Computed values

According to HSE06 ΔSCF on r²SCAN+rVV10 geometries, a surface Hf atom (bonded to 4 O and 2 F; 3.4 Å below the surface's top heavy atom) of HfO2 (amorphous, 6.7 surface F per nm²) (remark: its lab check passed, but had no case like this; one small patch, and a learned potential made the glass; the surface is metastable, as it has a lower form; less sure for a transition metal in a compound) has a core-level Hf 4f7/2 binding-energy shift (relative to the substrate's own line) of 0.92 eV.